Simulation summary

Crystal & Space group & System & Method & Result & expt. \\
\hline
Cd2Zn3Se5 & R3m & - & r²SCAN & density ρ 5.400 g cm⁻³; mean nearest-neighbour distance 2.503 angstrom; unit-cell parameter a 4.121 angstrom; c 51.17 angstrom; ⟨d$_{NN}$⟩ (Se site, 4-fold coordination) 2.538 angstrom & - \\
AgGa$_{2}$Ge & #123 & - & PBEsol & density ρ 7.532 g cm⁻³; mean nearest-neighbour distance 2.879 angstrom; unit-cell parameter a 4.279 angstrom; c 3.852 angstrom; ⟨d$_{NN}$⟩ (Ag site, 12-fold coordination) 2.928 angstrom & - \\
TaWNb$_{4}$ & #65 & - & PBEsol & density ρ 11.88 g cm⁻³; mean nearest-neighbour distance 2.802 angstrom; unit-cell parameter a 4.583 angstrom; unit cell dimension b 9.785 angstrom; c 4.590 angstrom; ⟨d$_{NN}$⟩ (Nb site, 8-fold coordination) 2.819 angstrom & - \\
MgSc2N & R-3m & - & r²SCAN & density ρ 3.010 g cm⁻³; mean nearest-neighbour distance 2.473 angstrom; unit-cell parameter a 3.227 angstrom; c 23.53 angstrom; ⟨d$_{NN}$⟩ (N site, 6-fold coordination) 2.222 angstrom & - \\
W$_{2}$Ta & #65 & - & r²SCAN & density ρ 18.44 g cm⁻³; mean nearest-neighbour distance 2.759 angstrom; unit-cell parameter a 4.538 angstrom; unit cell dimension b 13.59 angstrom; c 3.203 angstrom; ⟨d$_{NN}$⟩ (Ta site, 8-fold coordination) 2.783 angstrom & - \\
SrZnCdF$_{6}$ & #149 & - & HSE06 & density ρ 4.491 g cm⁻³; mean nearest-neighbour distance 2.115 angstrom; unit-cell parameter a 5.595 angstrom; c 5.174 angstrom; mean nearest-neighbour (NN) distance of zinc for a coordination number of 6 2.051 angstrom; mean nearest-neighbour (NN) distance of cadmium for a coordination number of 6 2.229 angstrom & - \\
V$_{2}$Ti$_{2}$CN & #6 & - & r²SCAN & density ρ 5.352 g cm⁻³; mean nearest-neighbour distance 2.020 angstrom; unit-cell parameter a 4.702 angstrom; unit cell dimension b 2.948 angstrom; c 5.005 angstrom; angle between the a and c axes of the conventional cell 90.19 degrees & - \\
In2GaAlSbAs3 & P1 & - & HSE06 & density ρ 5.170 g cm⁻³; mean nearest-neighbour distance 2.534 angstrom; unit-cell parameter a 6.014 angstrom; unit cell dimension b 6.017 angstrom; c 7.315 angstrom; mean nearest-neighbour (NN) distance of arsenic for a coordination number of 4 2.567 angstrom & - \\
KHg$_{2}$BSe$_{2}$S$_{2}$ & #31 & - & PBEsol & density ρ 5.994 g cm⁻³; mean nearest-neighbour distance 2.258 angstrom; unit-cell parameter a 9.399 angstrom; unit cell dimension b 6.228 angstrom; c 6.372 angstrom; ⟨d$_{NN}$⟩ (K site, 4-fold coordination) 3.093 angstrom & - \\
AgZrSe$_{2}$ & #164 & - & r²SCAN & density ρ 6.833 g cm⁻³; mean nearest-neighbour distance 2.768 angstrom; unit-cell parameter a 3.830 angstrom; c 6.830 angstrom; ⟨d$_{NN}$⟩ (Ag site, 6-fold coordination) 2.847 angstrom & - \\
Mg$_{5}$CdSe$_{6}$ & #157 & - & r²SCAN & density ρ 3.668 g cm⁻³; mean nearest-neighbour distance 2.580 angstrom; unit-cell parameter a 7.342 angstrom; c 6.864 angstrom; mean nearest-neighbour (NN) distance of cadmium for a coordination number of 4 2.658 angstrom; mean nearest-neighbour (NN) distance of magnesium for a coordination number of 4 2.575 angstrom & - \\
Hf2V2W3 & R-3m & - & r²SCAN & density ρ 14.56 g cm⁻³; mean nearest-neighbour distance 2.648 angstrom; unit-cell parameter a 4.566 angstrom; c 19.15 angstrom; ⟨d$_{NN}$⟩ (Hf site, 14-fold coordination) 2.970 angstrom & - \\
YGaO$_{3}$ & #54 & - & r²SCAN & density ρ 5.436 g cm⁻³; mean nearest-neighbour distance 1.906 angstrom; unit-cell parameter a 5.454 angstrom; unit cell dimension b 5.184 angstrom; c 8.928 angstrom; ⟨d$_{NN}$⟩ (Y site, 4-fold coordination) 2.245 angstrom & - \\
Ba$_{4}$SeS$_{5}$ & #8 & - & r²SCAN & density ρ 4.324 g cm⁻³; mean nearest-neighbour distance 2.755 angstrom; unit-cell parameter a 8.914 angstrom; unit cell dimension b 8.298 angstrom; c 8.189 angstrom; angle between the a and c axes of the conventional cell 90.62 degrees & - \\
Cd3Mg2S3Se2 & R3m & - & r²SCAN & density ρ 4.140 g cm⁻³; mean nearest-neighbour distance 2.509 angstrom; unit-cell parameter a 4.178 angstrom; c 50.94 angstrom; ⟨d$_{NN}$⟩ (Mg site, 4-fold coordination) 2.531 angstrom & - \\
PdPt$_{3}$Te$_{4}$ & #12 & - & PBEsol & density ρ 11.71 g cm⁻³; mean nearest-neighbour distance 2.781 angstrom; unit-cell parameter a 13.29 angstrom; unit cell dimension b 4.208 angstrom; c 7.281 angstrom; angle between the a and c axes of the conventional cell 123.2 degrees & - \\
Hf$_{4}$PtCu & #123 & - & r²SCAN & density ρ 14.19 g cm⁻³; mean nearest-neighbour distance 2.850 angstrom; unit-cell parameter a 3.246 angstrom; c 10.81 angstrom; ⟨d$_{NN}$⟩ (Pt site, 12-fold coordination) 2.986 angstrom & - \\
GeC$_{3}$ & #44 & - & r²SCAN & density ρ 5.196 g cm⁻³; mean nearest-neighbour distance 1.638 angstrom; unit-cell parameter a 2.844 angstrom; unit cell dimension b 9.673 angstrom; c 5.049 angstrom; mean nearest-neighbour (NN) distance of germanium for a coordination number of 4 1.951 angstrom & - \\
Ru$_{3}$Al$_{2}$Sn & #164 & - & r²SCAN & density ρ 9.192 g cm⁻³; mean nearest-neighbour distance 2.588 angstrom; unit-cell parameter a 4.321 angstrom; c 5.317 angstrom; mean radius of the first coordination shell around the ruthenium site 2.790 angstrom & - \\
In$_{2}$AlNSb$_{2}$ & #119 & - & r²SCAN & density ρ 5.538 g cm⁻³; mean nearest-neighbour distance 2.468 angstrom; unit-cell parameter a 4.184 angstrom; c 17.61 angstrom; ⟨d$_{NN}$⟩ (N site, 4-fold coordination) 2.313 angstrom & - \\
Pt8Ag & I4/mmm & - & r²SCAN & density ρ 19.95 g cm⁻³; mean nearest-neighbour distance 2.790 angstrom; unit-cell parameter a 8.377 angstrom; c 3.960 angstrom; ⟨d$_{NN}$⟩ (Ag site, 12-fold coordination) 2.795 angstrom & - \\
Au$_{6}$AgPd & #65 & - & r²SCAN & density ρ 16.93 g cm⁻³; mean nearest-neighbour distance 2.876 angstrom; unit-cell parameter a 5.776 angstrom; unit cell dimension b 8.214 angstrom; c 5.774 angstrom; ⟨d$_{NN}$⟩ (Pd site, 12-fold coordination) 2.890 angstrom & - \\
cubic CaZrF6 & Fm-3m & +0.8% biaxial strain in the (001) plane & r²SCAN & density ρ 2.583 g cm⁻³; mean nearest-neighbour distance 2.047 angstrom; shortest Ca–X distance (X in the first shell) 2.247 angstrom; distance from calcium to the furthest atom in its first coordination sphere 2.279 angstrom; out-of-plane strain ε$_{⊥}$ for the (001) orientation -0.105 % & - \\
TiNi2Al & P63/mmc & - & r²SCAN & density ρ 6.113 g cm⁻³; mean nearest-neighbour distance 2.433 angstrom; unit-cell parameter a 3.989 angstrom; c 7.578 angstrom; ⟨d$_{NN}$⟩ (Ti site, 8-fold coordination) 2.599 angstrom & TiNi2Al (DO3, Fm-3m): density 6.38 g/cm³ \\
Ag3NiAl4 & P4/mmm & - & r²SCAN & density ρ 6.724 g cm⁻³; mean nearest-neighbour distance 2.688 angstrom; unit-cell parameter a 2.907 angstrom; c 14.33 angstrom; ⟨d$_{NN}$⟩ (Ni site, 8-fold coordination) 2.477 angstrom & - \\
YPO2F2 & P-4m2 & - & r²SCAN & density ρ 4.207 g cm⁻³; mean nearest-neighbour distance 2.079 angstrom; unit-cell parameter a 3.727 angstrom; c 5.395 angstrom; ⟨d$_{NN}$⟩ (P site, 8-fold coordination) 2.304 angstrom & - \\
Zn$_{2}$Sn$_{2}$Se$_{3}$Te & #8 & - & PBEsol & density ρ 5.808 g cm⁻³; mean nearest-neighbour distance 2.578 angstrom; unit-cell parameter a 14.80 angstrom; unit cell dimension b 4.064 angstrom; c 7.147 angstrom; angle between the a and c axes of the conventional cell 102.9 degrees & - \\
CaRu2S4O2 & C2 & - & PBEsol & density ρ 4.581 g cm⁻³; mean nearest-neighbour distance 2.148 angstrom; unit-cell parameter a 5.978 angstrom; unit cell dimension b 10.01 angstrom; c 4.888 angstrom; angle between the a and c axes of the conventional cell 93.83 degrees & - \\
Hg$_{6}$SeTe$_{5}$ & #156 & - & r²SCAN & density ρ 7.691 g cm⁻³; mean nearest-neighbour distance 2.804 angstrom; unit-cell parameter a 4.599 angstrom; c 22.64 angstrom; ⟨d$_{NN}$⟩ (Hg site, 4-fold coordination) 2.822 angstrom & - \\
NaAlS$_{2}$ & #15 & - & r²SCAN & density ρ 2.151 g cm⁻³; mean nearest-neighbour distance 2.398 angstrom; unit-cell parameter a 8.322 angstrom; unit cell dimension b 8.847 angstrom; c 5.949 angstrom; angle between the a and c axes of the conventional cell 126.5 degrees & - \\
Hf$_{2}$AgCu & #123 & - & r²SCAN & density ρ 12.23 g cm⁻³; mean nearest-neighbour distance 2.845 angstrom; unit-cell parameter a 3.032 angstrom; c 7.799 angstrom; ⟨d$_{NN}$⟩ (Ag site, 14-fold coordination) 3.144 angstrom & - \\
Sr$_{3}$PbO$_{4}$ & #107 & - & r2SCAN+rVV10 & density ρ 6.562 g cm⁻³; mean nearest-neighbour distance 2.366 angstrom; unit-cell parameter a 6.202 angstrom; c 7.028 angstrom; mean nearest-neighbour (NN) distance of lead for a coordination number of 4 2.311 angstrom; mean nearest-neighbour (NN) distance of strontium for a coordination number of 4 2.459 angstrom & - \\